the Rh-Ni compound RhNi7 (space group Fm-3m, cubic) (-2.4% (001) biaxial strain) was studied in WC, where its computed band gap Eg equals 0.0 eV.